Calculated properties

optB86b-vdW on r2SCAN geometries predicts that Ti diffusion via vacancies in B2Zr (P6/mmm) (Zr sublattice, paired with V_Zr, rich limits at the elemental references or the onset of spontaneous vacancy formation, other compounds not considered) (remark: the same calculation in r2SCAN missed its lab check; may not be converged with the cell's size; diffusion in real samples may be far faster) has an activation energy of diffusion with equilibrium vacancies (Zr-rich) of 11.12 eV and an activation energy of diffusion with equilibrium vacancies (B-rich) of 7.96 eV.
RPBE on r2SCAN geometries predicts that Y diffusion via vacancies in CZr (Fm-3m) (Zr sublattice, paired with V_Zr, rich limits at the elemental references or the onset of spontaneous vacancy formation, other compounds not considered) (remark: the same calculation in r2SCAN missed its lab check; a lower path may be missing; diffusion in real samples may be far faster) has an activation energy of diffusion with equilibrium vacancies (Zr-rich) of 10.69 eV and an activation energy of diffusion with equilibrium vacancies (C-rich) of 9.81 eV.
optB86b-vdW on r2SCAN geometries predicts that K diffusion via vacancies in AlCTa2 (P6_3/mmc) (substitutional on the Al site, paired with V_Al) (remark: the same calculation in r2SCAN missed its lab check; diffusion in real samples may be far faster) has an activation energy of diffusion with equilibrium vacancies (against bulk Al) of 3.43 eV.
optB86b-vdW on r2SCAN geometries predicts that Pd diffusion via vacancies in NNb2 (P-31m) (Nb sublattice, paired with V_Nb, rich limits at the elemental references or the onset of spontaneous vacancy formation, other compounds not considered) (remark: the same calculation in r2SCAN missed its lab check; diffusion in real samples may be far faster) has an activation energy of diffusion with equilibrium vacancies (Nb-rich) of 5.87 eV and an activation energy of diffusion with equilibrium vacancies (N-rich) of 4.29 eV.
r2SCAN meta-GGA gives Cd diffusion via vacancies in CW (P-6m2) (C sublattice, paired with V_C, rich limits at the elemental references or the onset of spontaneous vacancy formation, other compounds not considered) (remark: this method missed its lab check; an upper bound; diffusion in real samples may be far faster) an activation energy of diffusion with equilibrium vacancies (W-rich) of 4.86 eV and an activation energy of diffusion with equilibrium vacancies (C-rich) of 5.32 eV.
optB86b-vdW on r2SCAN geometries predicts that K diffusion via vacancies in AlMo3 (Pm-3n) (Mo sublattice, paired with V_Mo, rich limits at the elemental references or the onset of spontaneous vacancy formation, other compounds not considered) (remark: the same calculation in r2SCAN missed its lab check; diffusion in real samples may be far faster) has an activation energy of diffusion with equilibrium vacancies (Mo-rich) of 5.26 eV and an activation energy of diffusion with equilibrium vacancies (Al-rich) of 4.96 eV.
r2SCAN meta-GGA predicts that Ge diffusion via vacancies in CTi (Fm-3m) (C sublattice, paired with V_C, rich limits at the elemental references or the onset of spontaneous vacancy formation, other compounds not considered) (remark: this method missed its lab check; diffusion in real samples may be far faster) has an activation energy of diffusion with equilibrium vacancies (Ti-rich) of 2.55 eV and an activation energy of diffusion with equilibrium vacancies (C-rich) of 3.36 eV.
RPBE on r2SCAN geometries gives Mg migration by the vacancy mechanism in ScAl (Pm-3m) (on Al's site, paired with a vacancy of Al, rich limits set by the pure elements or spontaneous vacancies, ignoring other compounds) (remark: the same calculation in r2SCAN missed its lab check; the whole cell distorts, so it may depend on the cell's size; an upper bound; diffusion in real samples may be far faster) an activation energy of diffusion with equilibrium vacancies (Sc-rich) of 2.91 eV and an activation energy of diffusion with equilibrium vacancies (Al-rich) of 3.78 eV.
optB86b-vdW on r2SCAN geometries gives La diffusion via vacancies in W (Pm-3n) (substitutional on the W site, paired with V_W) (remark: the same calculation in r2SCAN missed its lab check on differences between solutes) an activation energy of diffusion with equilibrium vacancies of 5.04 eV and an activation energy of diffusion at a fixed vacancy concentration of 1.43 eV.
PBEsol on r2SCAN geometries predicts that Sc diffusion via vacancies in C2SiTi3 (P6_3/mmc) (substitutional on the Si site, paired with V_Si) (remark: the same calculation in r2SCAN missed its lab check; diffusion in real samples may be far faster) has an activation energy of diffusion with equilibrium vacancies (against bulk Si) of 3.51 eV.
r2SCAN meta-GGA predicts that Cr migration by the vacancy mechanism in NbSi2 (P6222) (on Nb's site, paired with a vacancy of Nb, rich limits set by the pure elements or spontaneous vacancies, ignoring other compounds) (remark: this method missed its lab check; an upper bound; diffusion in real samples may be far faster) has an activation energy of diffusion with equilibrium vacancies (Nb-rich) of 8.71 eV and an activation energy of diffusion with equilibrium vacancies (Si-rich) of 7.11 eV.